DFT results

LAK on r2SCAN geometries predicts that the 24 Zn atoms in InGaZnO₄ in the amorphous phase (defect-free, melt-quenched sample 2) (remark: such values missed their lab check; a learned potential made the glass) has an average magnitude of the ⁶⁷Zn quadrupole coupling constant C_Q over all Zn atoms of 23.9 MHz and a mean absolute value of C_Q (e²qQ/h) for ⁶⁷Zn in the 21 ZnO4 polyhedra of 25.3 MHz.